Calculated properties

compound  symmetry  system  functional  result
Mn4FePtNi4  -  (110) film, about 9 Å thick (on the ordered crystal's own axes)  HISS  work function 3.73 eV
rhombohedral cobalt trichloride  R-3  free-standing 2D crystal, 2 monolayers  rev-vdW-DF2  ionization energy 6.71 eV
BaRu2O8  C2/m  (110) surface, 14.1 Å film  DFT (PBEsol)  net moment 0.18 μB/atom
VHg2Ga  P4/mmm  -  DFT (PBEsol)  elastic constant C33 151.3 GPa; elastic constant C44 51.52 GPa; Poisson's ratio (Hill average) 0.338; longitudinal speed of sound in a polycrystal 3.715 km/s; transverse speed of sound in a polycrystal 1.839 km/s; elastic Debye temperature 237.8 K